We ran DFT (PBEsol) on Ga3As2Sb [#44] (-1% (100) biaxial strain) and found that its longest distance from Sb to its first shell of neighbours is 2.620 Å and its strain normal to the (100) plane is 0.625 %.

We ran DFT (PBE) on Ga7P4Sb3 [Cm] (-0.75% biaxial strain in the (001) plane) and found that its longest distance from Sb to its first shell of neighbours is 2.672 Å and its strain normal to the (001) plane is 0.507 %.

We ran r²SCAN+D3(BJ) on antimonselite (diantimony triselenide) (-1.5% (100) biaxial strain) and found that its longest distance from Sb to its first shell of neighbours is 2.992 Å and its strain normal to the (100) plane is 1.614 %.

We ran r2SCAN meta-GGA on AlGa2Sb3 [#12] (-2% (001) biaxial strain) and found that its longest distance from Sb to its first shell of neighbours is 3.320 Å and its strain normal to the (001) plane is 2.012 %.

When AlIn2As2Sb [#44] is calculated with DFT (PBEsol), the longest distance from Sb to its first shell of neighbours is 2.776 Å.

When BiSbSe3 [Cc] (-2% biaxial strain in the (100) plane) is calculated with DFT (PBE), the longest distance from Sb to its first shell of neighbours is 2.738 Å and the strain normal to the (100) plane is 2.215 %.

When Ba2Mn2Sb3Bi [Immm] (+3% biaxial strain in the (001) plane) is calculated with DFT (PBE), the longest distance from Sb to its first shell of neighbours is 3.295 Å and the strain normal to the (001) plane is -2.744 %.

We ran DFT (PBEsol) on Zn3PSb [#25] (-2.4% (001) biaxial strain) and found that its longest distance from Sb to its first shell of neighbours is 2.722 Å and its strain normal to the (001) plane is 2.483 %.

When InAlGa3Sb5 [Pm] (+3% uniaxial strain along [001]) is calculated with DFT (PBEsol), the longest distance from Sb to its first shell of neighbours is 2.853 Å and the mean transverse strain is -0.646 %.

We ran PBE+D3(BJ) on BiSb3Te6 [Cm] (+2% biaxial strain in the (100) plane) and found that its longest distance from Sb to its first shell of neighbours is 3.305 Å and its strain normal to the (100) plane is -2.127 %.

We ran DFT (PBEsol) on AlGa3Sb4 [#25] (-0.75% [010] uniaxial strain) and found that its longest distance from Sb to its first shell of neighbours is 2.662 Å and its mean transverse strain is 0.192 %.

When Al6PAs3Sb2 [#8] (at a pressure of 4 GPa) is calculated with DFT (PBE), the longest distance from Sb to its first shell of neighbours is 2.631 Å and the change in volume is -5.552 %.

When TaSbO5 [#6] (+0.8% (100) biaxial strain) is calculated with DFT-LDA, the longest distance from Sb to its first shell of neighbours is 2.099 Å and the strain normal to the (100) plane is -0.744 %.

We ran r2SCAN meta-GGA on AlIn3Sb4 [#8] (+3% (010) biaxial strain) and found that its longest distance from Sb to its first shell of neighbours is 2.922 Å and its strain normal to the (010) plane is -1.702 %.

We ran r2SCAN meta-GGA on In2GaSb3 [Cc] (+1% biaxial strain in the (010) plane) and found that its longest distance from Sb to its first shell of neighbours is 2.855 Å and its strain normal to the (010) plane is -0.608 %.

When Al4GaSb5 [#8] (-2.4% (100) biaxial strain) is calculated with DFT (PBE), the longest distance from Sb to its first shell of neighbours is 2.692 Å and the strain normal to the (100) plane is 1.586 %.

We ran DFT (PBEsol) on dyscrasite (Ag3Sb) [#25] and found that its longest distance from Sb to its first shell of neighbours is 3.153 Å.

When GaPt2Sb [#31] (-1.2% (001) biaxial strain) is calculated with DFT (PBEsol), the longest distance from Sb to its first shell of neighbours is 2.786 Å and the strain normal to the (001) plane is 1.580 %.

When AlGa2InSb2As2 [#8] (at a pressure of 1 GPa) is calculated with DFT (PBE), the longest distance from Sb to its first shell of neighbours is 2.813 Å and the change in volume is -1.912 %.

When costibite CoSbS [Pmn21] (-1% biaxial strain in the (100) plane) is calculated with DFT (PBEsol), the longest distance from Sb to its first shell of neighbours is 2.537 Å and the strain normal to the (100) plane is 0.775 %.

When KSbO3 (potassium metaantimonate) [#62] (-1.2% (100) biaxial strain) is calculated with DFT (PBEsol), the longest distance from Sb to its first shell of neighbours is 1.989 Å and the strain normal to the (100) plane is 0.623 %.

We ran DFT (PBEsol) on GaInPSb [#6] (-0.75% [100] uniaxial strain) and found that its longest distance from Sb to its first shell of neighbours is 2.764 Å.

We ran DFT (PBEsol) on Ga6P4SbAs [#6] (-1.2% (001) biaxial strain) and found that its longest distance from Sb to its first shell of neighbours is 2.588 Å and its strain normal to the (001) plane is 0.566 %.

When InNi2Sb [#31] (-1% [010] uniaxial strain) is calculated with DFT (PBEsol), the longest distance from Sb to its first shell of neighbours is 2.624 Å and the mean transverse strain is 0.446 %.

We ran DFT (PBEsol) on InB2N2Sb [#8] (at a pressure of 6 GPa) and found that its longest distance from Sb to its first shell of neighbours is 2.257 Å and its change in volume is -13.96 %.

When ZnMnSb2O7 [#5] (+1.6% [010] uniaxial strain) is calculated with DFT (PBE), the longest distance from Sb to its first shell of neighbours is 2.086 Å and the mean transverse strain is -0.504 %.

When Sb4Se3Te3 [#31] (+0.5% (010) biaxial strain) is calculated with PBE+D3(BJ), the longest distance from Sb to its first shell of neighbours is 3.516 Å and the strain normal to the (010) plane is -0.483 %.

When Pb2SbNbO6 [#38] (+0.8% (001) biaxial strain) is calculated with DFT (PBEsol), the longest distance from Sb to its first shell of neighbours is 2.112 Å and the strain normal to the (001) plane is -0.343 %.

We ran DFT (PBE) on In3As2Sb [Imm2] (-1% uniaxial strain along [100]) and found that its longest distance from Sb to its first shell of neighbours is 2.861 Å and its mean transverse strain is 0.263 %.

We ran DFT (PBE) on WHfSbP [#44] (-2.4% (001) biaxial strain) and found that its longest distance from Sb to its first shell of neighbours is 2.890 Å and its strain normal to the (001) plane is 2.637 %.

We ran DFT (PBE) on Ga8P3As2Sb3 [#6] (+1.2% (100) biaxial strain) and found that its longest distance from Sb to its first shell of neighbours is 2.698 Å and its strain normal to the (100) plane is -0.631 %.

When Pd2InSb [Pmma] is calculated with DFT (PBE), the longest distance from Sb to its first shell of neighbours is 2.785 Å.